DFT results

At the r²SCAN level, trigonal LiP2ScZn in #156 shows a formation energy of -1.02 eV/atom.